With HSE, we obtain for Be on B's site next to Mg on B's site in BN in F-43m (charge -1, spin 1/2, about Cs symmetry, nucleus: N with 3 B at 1.53 to 1.54 Å and 1 Be at 1.67 Å, 2.42 Å from the atom with the most spin) a local p-channel spin population (PAW-sphere projection) of 0.095 electrons.